First-principles data

Formula & Space group & Case & Functional & Remark & Result \\
\hline
NbMo₃ & Fm3̄m & (110) slab, 6.7 Å thick film & HSE12s & - & computed band gap 0.00 eV \\
Rb₂TiF₅ & Immm & (100) slab, 10.0 Å thick film & SevenNet-l3i5 (machine-learned potential) & doubtful & surface energy σ 0.30 J m-2 \\
MgZn₂N₂ & P3̄m1 & (112̄0) slab, 8.3 Å thick film & PBEsol & doubtful: the gap is so narrow that the bands may be crossed or inverted & computed band gap 0.08 eV \\
Ti₃Ga₂N & P4₁32 & S atom occupying a N lattice site (SN), 1/4 substitution & LDA & doubtful: it includes the strain energy of another functional's geometry & substitution energy E_sub 1.15 eV \\
Hf₂PdAg₃ & P4mm & Cu atom occupying a Pd lattice site (CuPd), 1/4 substitution & PBEsol & doubtful & total magnetic moment per cell 0.705 μB \\
Mg2CdZn2Se5 & I-4m2 & - & PBEsol+D3 & - & hole conductivity effective mass (directional harmonic mean) 0.360 m₀ \\
Ti₅TaRu₆ & Immm & - & PBEsol & - & Debye characteristic temperature from elastic data 471.1 K \\
SrV₂O₅ & P2₁/m & neutral missing vanadium atom (Va_V), cell size N_atoms = 32 & r2SCAN & - & max. displacement of host atoms 1.225 Å \\